DFT results

KScTe2 (space group No. 164) by DFT (PBEsol) (remark: doubtful) => static k value 17
pyrite-type GeN2 (space group Pa-3), +0.5% biaxial strain in the (001) plane by r²SCAN+D3(BJ) => static k value 15
PbGaAlO4 (space group No. 125) by DFT (PBEsol) => static k value 32
Cs2I5Cl (space group R-3m) by DFT (PBEsol) => static k value 11
CdPb2SSe2 (space group No. 36) by DFT (PBEsol) (remark: doubtful) => static k value 50
Be2Zn3SSe4 (space group No. 160), at 6 GPa by DFT (PBEsol) => static k value 9
RaSrBr4 (space group No. 166) by r²SCAN+D4 => static k value 8
BaScAgS2Se (space group No. 63) by DFT (PBEsol) (remark: doubtful) => static k value 27
K2GeCl6 (space group No. 87), +4.5% shear strain between [100] and [001] by DFT (PBEsol) => static k value 7
BeInAlSe4 (space group No. 82) by DFT (PBEsol) => static k value 10
CaBi2ZrO6 (space group No. 148) by r2SCAN meta-GGA => static k value 47
anticotunnite Li2O, -1% uniaxial strain along [010] by DFT (PBEsol) => static k value 14; vs experiment: unstrained Li2O (Fm-3m): static permittivity 8.1 (single crystal, 298 K)
hexagonal ZnTe (space group No. 186), -2.4% biaxial strain in the (10-10) plane by DFT (PBEsol) (remark: doubtful) => static k value 11; vs experiment: unstrained ZnTe (cubic, F-43m): static permittivity 10.4 (300 K)
Zn3SnSe4 (space group No. 121) by DFT (PBEsol) => static k value 14
NaTlS (space group No. 156) by DFT (PBEsol) => static k value 12
Rb2TeCl4I2 (space group I4/m), on the lattice of Cs2TeCl4I2 by r2SCAN meta-GGA => static k value 8
NaBaSeF (space group No. 129) by DFT (PBEsol) => static k value 11
SrCa4S5 (space group C2/m) by DFT (PBEsol) => static k value 12
SrCaRuH6 (space group No. 216) by DFT (PBEsol) => static k value 12
GaVO4 (space group No. 88) by r²SCAN+D3(BJ) (remark: doubtful: it relaxed to a cell whose proportions differ from the given one's by over 8%) => static k value 11
CdGaAlSe3Te (space group No. 1), on the lattice of CdInAlSe3Te by r2SCAN meta-GGA => static k value 10
Zn2SnSiO6 (space group No. 146), +1.2% biaxial strain in the (11-20) plane by r2SCAN meta-GGA => static k value 18
KBaAs (space group F-43m) by r2SCAN meta-GGA => static k value 10
Na2ThBr5Cl (space group No. 8) by r²SCAN+D3(BJ)-ATM => static k value 5